Calculated properties

crystal & symmetry & theory & workfunction [eV] \\
\hline
Ca$_3$Cu$_3$Ga$_8$ (123) & #71 & r2SCAN meta-GGA & 3.8 \\